Calculations on brittle cleavage along a (10-10) sheet of S solutes occupying N lattice sites in tantalum nitride TaN (space group P-6m2) (WC-type structure, 2.95 S per nm² or 1 per 4 primitive cells of the plane, neutral cell, cut between atomic planes 1.70 Å apart, with N outermost on one side and Ta on the other) with RPBE on rescaled r2SCAN geometries (remark: not checked against measurements; may be of another magnetic state; the clean faces are a reconstruction, which may need heat to form) yield a change in the relaxed work of separation per S atom (its segregation energy from the crystal to the new surface, negative if it embrittles) of -3.29 eV, a relative change in the relaxed work of separation (from the pure crystal's) of -52.4 % and a relaxed work of separation (both faces together) of 1.388 J/m².